Computed values

Boltzmann equation in r²SCAN+rVV10 gives In$_{4}$Sb$_{3}$As (P$\bar{4}$3m, no. 215) (remark: without scattering by electrons) a highest-to-lowest directional ratio of lattice thermal conductivity κ$_{l}$ at 300 K obtained by solving the BTE with r2SCAN force constants of 1.00, a κ$_{lat}$ along the lowest-conductivity axis (T = 300 K, BTE, r²SCAN) of 11.31 W m⁻¹ K⁻¹ and an average κ$_{L}$ at 300 K (BTE, r2SCAN) of 11.31 W m⁻¹ K⁻¹.

Boltzmann equation in r²SCAN predicts that Cu$_{2}$InGaS$_{4}$ (I$\bar{4}$, no. 82) has a highest-to-lowest directional ratio of lattice thermal conductivity κ$_{l}$ at 300 K obtained by solving the BTE with r2SCAN force constants of 1.07, a κ$_{lat}$ along the lowest-conductivity axis (T = 300 K, BTE, r²SCAN) of 7.57 W m⁻¹ K⁻¹, a mode-averaged phonon linewidth normalized by frequency at 300 K with the r2SCAN meta-GGA of 2.5 % and an average κ$_{L}$ at 300 K (BTE, r2SCAN) of 7.91 W m⁻¹ K⁻¹.

Boltzmann equation in r²SCAN+rVV10 gives InGeTe (R$\bar{3}$m, no. 166) (remark: without scattering by electrons) a highest-to-lowest directional ratio of lattice thermal conductivity κ$_{l}$ at 300 K obtained by solving the BTE with r2SCAN force constants of 7.87 and a lattice thermal conductivity along the least conductive direction at 300 K (dispersion-corrected r2SCAN) of 1.696 W m⁻¹ K⁻¹.

Boltzmann equation in r²SCAN predicts that Ba$_{2}$MnTe$_{3}$ (Pnma, no. 62) (remark: without scattering by spins) has a highest-to-lowest directional ratio of lattice thermal conductivity κ$_{l}$ at 300 K obtained by solving the BTE with r2SCAN force constants of 1.84, a κ$_{lat}$ along the lowest-conductivity axis (T = 300 K, BTE, r²SCAN) of 0.88 W m⁻¹ K⁻¹ and an orientationally averaged κ$_{lat}$ at 300 K from r2SCAN of 1.15 W m⁻¹ K⁻¹.

Boltzmann equation in r²SCAN+rVV10 gives stannite-type Cu$_{2}$HgGeTe$_{4}$ (remark: without scattering by electrons) a highest-to-lowest directional ratio of lattice thermal conductivity κ$_{l}$ at 300 K obtained by solving the BTE with r2SCAN force constants of 1.30, a κ$_{lat}$ along the lowest-conductivity axis (T = 300 K, BTE, r²SCAN) of 2.23 W m⁻¹ K⁻¹ and an average lattice thermal conductivity at 300 K (r2SCAN+rVV10) of 2.67 W m⁻¹ K⁻¹.

Boltzmann equation in r²SCAN predicts that Cu2CdSnTe2S2 (Fmm2) (remark: without scattering by electrons) has a highest-to-lowest directional ratio of lattice thermal conductivity κ$_{l}$ at 300 K obtained by solving the BTE with r2SCAN force constants of 1.48, a κ$_{lat}$ along the lowest-conductivity axis (T = 300 K, BTE, r²SCAN) of 2.84 W m⁻¹ K⁻¹ and an average κ$_{L}$ at 300 K (BTE, r2SCAN) of 3.56 W m⁻¹ K⁻¹.

Boltzmann equation in r²SCAN predicts that Cd$_{3}$MnTe$_{4}$ (Pmm2, no. 25) (remark: without scattering by spins) has a highest-to-lowest directional ratio of lattice thermal conductivity κ$_{l}$ at 300 K obtained by solving the BTE with r2SCAN force constants of 1.11, a κ$_{lat}$ along the lowest-conductivity axis (T = 300 K, BTE, r²SCAN) of 4.54 W m⁻¹ K⁻¹ and an orientationally averaged κ$_{lat}$ at 300 K from r2SCAN of 4.7 W m⁻¹ K⁻¹.

Boltzmann equation in r²SCAN gives MgZnSi2P4 (I-4) a highest-to-lowest directional ratio of lattice thermal conductivity κ$_{l}$ at 300 K obtained by solving the BTE with r2SCAN force constants of 1.01, a κ$_{lat}$ along the lowest-conductivity axis (T = 300 K, BTE, r²SCAN) of 19.44 W m⁻¹ K⁻¹, a mode-averaged phonon linewidth normalized by frequency at 300 K with the r2SCAN meta-GGA of 0.7 % and an average κ$_{L}$ at 300 K (BTE, r2SCAN) of 19.48 W m⁻¹ K⁻¹.

Boltzmann equation in r²SCAN predicts that chalcopyrite zinc silicon arsenide (I$\bar{4}$2d, no. 122) has a highest-to-lowest directional ratio of lattice thermal conductivity κ$_{l}$ at 300 K obtained by solving the BTE with r2SCAN force constants of 1.08, a κ$_{lat}$ along the lowest-conductivity axis (T = 300 K, BTE, r²SCAN) of 20.80 W m⁻¹ K⁻¹, a mode-averaged phonon linewidth normalized by frequency at 300 K with the r2SCAN meta-GGA of 0.5 % and an average κ$_{L}$ at 300 K (BTE, r2SCAN) of 21.98 W m⁻¹ K⁻¹. Experimentally, ZnSiAs2 (I-42d) has a thermal conductivity of 14 W/(m K) (298 K).

Boltzmann equation in r²SCAN predicts that AgFeV$_{2}$O$_{7}$ (P$\bar{1}$, no. 2) (remark: without scattering by spins) has a highest-to-lowest directional ratio of lattice thermal conductivity κ$_{l}$ at 300 K obtained by solving the BTE with r2SCAN force constants of 1.10, a κ$_{lat}$ along the lowest-conductivity axis (T = 300 K, BTE, r²SCAN) of 1.59 W m⁻¹ K⁻¹ and an orientationally averaged κ$_{lat}$ at 300 K from r2SCAN of 1.68 W m⁻¹ K⁻¹.

Boltzmann equation in r²SCAN predicts that CsEr$_{6}$CI$_{12}$ (R$\bar{3}$, no. 148) (remark: without scattering by spins) has a highest-to-lowest directional ratio of lattice thermal conductivity κ$_{l}$ at 300 K obtained by solving the BTE with r2SCAN force constants of 1.33, a κ$_{lat}$ along the lowest-conductivity axis (T = 300 K, BTE, r²SCAN) of 0.32 W m⁻¹ K⁻¹ and an average κ$_{L}$ at 300 K (BTE, r2SCAN) of 0.35 W m⁻¹ K⁻¹.

Boltzmann equation in r²SCAN gives CaCd$_{7}$O$_{8}$ (P$\bar{6}$m2, no. 187) a highest-to-lowest directional ratio of lattice thermal conductivity κ$_{l}$ at 300 K obtained by solving the BTE with r2SCAN force constants of 2.28, a κ$_{lat}$ along the lowest-conductivity axis (T = 300 K, BTE, r²SCAN) of 7.86 W m⁻¹ K⁻¹, an average phonon linewidth-to-frequency ratio at 300 K from the Boltzmann transport equation with r2SCAN of 3.03 % and an orientationally averaged κ$_{lat}$ at 300 K from r2SCAN of 11.21 W m⁻¹ K⁻¹.